DFT results

Calculations on orthorhombic GeMn2Nb in Ama2 with DFT-PBEsol yield a formation energy of -0.19 eV/atom.
Calculations on the rhombohedral CaHfN2 (11-20) surface in R-3m (11.4-Å-thick slab) with DFT-r2SCAN yield an ionization energy of 3.17 eV.